Simulation summary

compound	space group	method	incompressibility [GPa]
monoclinic Ge5P6Se5	Pm, no. 6	r2SCAN+rVV10	28